Simulation summary

The (11-20) surface of CoNiAs2 in P-3m1 (5.4 Å film) was studied in DFT (PBE), where its surface energy σ equals 1.14 J/m².
the (110) Al1 Ru2 Ta1 surface in P4/mmm (8.8 Å film) was studied in DFT-LDA, where its density of electronic states g(E) within roughly 0.2 eV on either side of the Fermi level equals 0.616 states/eV per atom.